DFT results

MACE-MPA-0 (machine-learned potential) gives a Cu$_{Pt}$ center (site 2 of 3) in Pt$_{3}$Al in #127 (1-in-24 replacement) a substitution energy E$_{sub}$ of 0.3 eV. HSE06 gives the (100) face of YZnSbO in #129 (t$_{film}$ = 6.1 Å) a theoretical band gap E$_{g}$ of 0.0 eV.